| Crystal | Space group | Method | Result |
|---|---|---|---|
| LiMn3Pd2Sb3 | I-4m2 | DFT-PBE | V/N 20.0 Å3/atom |
| cesium gold oxide CsAuO | I4/mmm | DD-r2SCANH with spin-orbit coupling | lowest direct band-to-band transition energy minus band gap in DD-r2SCANH 0.00 eV |